Calculated properties

Crystal; Symmetry; Method; Result
NaLiFe2Si4O12; C2; r²SCAN+U; "crystallographic density Dx 3.48 g/cm3; signed distance to the hull of all other phases (positive above) 4 meV per atom"
Ca2 Pt6 Si3; P-62m, No. 189; DFT (r2SCAN); atomic volume 17.6 Å^3/atom